When Sn substituting for Ga neighboring Sc substituting for Ga in gallium mononitride (charge +1, atom: Sc with 4 N at 2.04 to 2.10 Å, part of the defect) is calculated with r2SCAN ΔSCF (remark: such values missed their lab check, which had only other elements), the core-level Sc 2p binding-energy shift (relative to Sc on Ga's site at charge 0) is 0.45 eV, the initial-state part of the Sc 2p shift (relative to Sc on Ga's site at charge 0) is 0.45 eV and the final-state (screening) part of the Sc 2p shift (relative to Sc on Ga's site at charge 0) is 0.00 eV.